Task: estimate the HSE12s+SOC result for InPd2Sr (R-3m, No. 166) (remark: doubtful).
Answer: ⟨vF⟩ 8.049 10⁵ m/s

Task: estimate the PBEsol result for Pt3V (Pm-3m, No. 221) (remark: doubtful).
Answer: ⟨vF⟩ 2.501 10⁵ m/s

Q: What does SCAN+rVV10 give for AuBa2Mg (P4/mmm, No. 123) (remark: doubtful)?
A: The ⟨vF⟩ is 3.797 10⁵ m/s.

Q: What does PBEsol give for AuY2Zn (Fm-3m, No. 225) (remark: doubtful)?
A: The ⟨vF⟩ is 4.136 10⁵ m/s.

Q: What does LDA give for AuCa2Ga (P4/mmm, No. 123) (remark: doubtful)?
A: The ⟨vF⟩ is 5.476 10⁵ m/s.

Task: estimate the HSE06 result for AgCuLaY (P4mm, No. 99) (remark: doubtful).
Answer: ⟨vF⟩ 5.025 10⁵ m/s

Task: estimate the vdW-DF3-opt2 result for Ba2CuPt (R3m, No. 160) (remark: doubtful).
Answer: ⟨vF⟩ 3.139 10⁵ m/s

Task: estimate the vdW-DF3-opt2 result for Fe2ScV (P4/mmm, No. 123) (remark: doubtful).
Answer: ⟨vF⟩ 1.929 10⁵ m/s

Q: What does LDA give for Pd3Rh (I4/mmm, No. 139)?
A: The ⟨vF⟩ is 2.500 10⁵ m/s, the spin polarization ratio near the Fermi energy is 1.59 % and the largest on-site spin moment is 0.293 Bohr magnetons.

Task: estimate the LDA result for FeMgSc2 (P4/mmm, No. 123) (remark: doubtful).
Answer: ⟨vF⟩ 3.041 10⁵ m/s

Task: estimate the vdW-DF3-opt2 result for Cu3Pt (Pm-3m, No. 221) (remark: doubtful).
Answer: ⟨vF⟩ 5.163 10⁵ m/s

Task: estimate the r2SCAN result for TaNb2Al (P4/mmm) (remark: doubtful).
Answer: ⟨vF⟩ 3.448 10⁵ m/s

Q: What does HSE06 give for BaGeRhSr (R3m, No. 160) (remark: doubtful)?
A: The ⟨vF⟩ is 2.888 10⁵ m/s.

Q: What does r2SCAN give for AgGaSr2 (P4/mmm, No. 123) (remark: doubtful)?
A: The ⟨vF⟩ is 4.083 10⁵ m/s.

Task: estimate the r²SCAN+SOC result for Sr2MgAu (P4/mmm) (remark: doubtful).
Answer: ⟨vF⟩ 4.192 10⁵ m/s

Task: estimate the r2SCAN result for CuInSn2 (P4/mmm) (remark: doubtful).
Answer: ⟨vF⟩ 9.327 10⁵ m/s

Task: estimate the PBEsol result for CrB-type tantalum monoboride (remark: doubtful).
Answer: ⟨vF⟩ 6.173 10⁵ m/s

Q: What does HSE06 give for La2IrAg (R-3m)?
A: The ⟨vF⟩ is 4.717 10⁵ m/s.

Task: estimate the PBEsol result for InAlSb2 (Cm) (remark: doubtful).
Answer: ⟨vF⟩ 8.741 10⁵ m/s

Q: What does vdW-DF3-opt2 give for InTi3 (Pm-3m, No. 221) (remark: doubtful)?
A: The ⟨vF⟩ is 1.959 10⁵ m/s.

Q: What does TASK give for BaBi3 (Pm-3m, No. 221) (remark: doubtful)?
A: The ⟨vF⟩ is 7.374 10⁵ m/s.

Task: estimate the HSEsol+SOC result for BaPt3 (R-3m, No. 166) (remark: doubtful).
Answer: ⟨vF⟩ 5.884 10⁵ m/s

Q: What does r²SCAN+SOC give for Hf2RuZn (P4/mmm) (remark: doubtful)?
A: The ⟨vF⟩ is 3.672 10⁵ m/s.

Task: estimate the LDA result for PdV (P4/nmm, No. 129) (remark: doubtful).
Answer: ⟨vF⟩ 2.765 10⁵ m/s

Task: estimate the LDA result for La2PdGa (P4/mmm).
Answer: ⟨vF⟩ 3.587 10⁵ m/s

Q: What does PBEsol give for IrMgSc2 (P4/mmm, No. 123) (remark: doubtful)?
A: The ⟨vF⟩ is 3.885 10⁵ m/s.

Q: What does TASK give for CuLaNiY (Amm2, No. 38) (remark: doubtful)?
A: The ⟨vF⟩ is 3.458 10⁵ m/s.

Task: estimate the PBEsol result for AISe (P3m1, No. 156) (remark: doubtful).
Answer: ⟨vF⟩ 2.893 10⁵ m/s

Q: What does PBEsol give for CaY2Pd (P4/mmm) (remark: doubtful)?
A: The ⟨vF⟩ is 3.016 10⁵ m/s.

Task: estimate the r²SCAN+SOC result for Pt3Ru (P4/mmm, No. 123).
Answer: ⟨vF⟩ 3.767 10⁵ m/s

Task: estimate the HSE06 result for MgPt2Y (P4/mmm, No. 123) (remark: doubtful).
Answer: ⟨vF⟩ 10.06 10⁵ m/s

Q: What does mTASK give for TiIn (Pmma) (remark: doubtful)?
A: The ⟨vF⟩ is 2.924 10⁵ m/s.